Within r²SCAN, Ru3Ir [R-3m] is found to have an E_f of -0.02 eV/atom.
Within derived from HSE06, and from the study of doping limits (r2SCAN, against HSE06's band edges), Li2MgGeSe4 [I-4] is found to have a separation of the n-type and p-type Fermi-level pinning energies of 0.98 eV.